{"compound": "Sc2InGaO6", "space_group": "P1", "system": "P1 order with 50% unlike pairs", "method": "SevenNet-0 (machine-learned potential)", "remark": "doubtful: the cells may differ in a second way, such as a distortion that only some of them made, so their differences needn't come from the stated change", "energy difference ΔE with respect to the Cm arrangement having 29% dissimilar-atom pairs [meV/atom]": -6.562}